Calculated properties

With PBE+D3(BJ), we obtain for monoclinic hafnium titanium tin sulfide (Hf2TiSnS8) [Cm, #8] (-1.5% biaxial strain in the (100) plane) a computed minimum vertical band gap of 0.608 eV.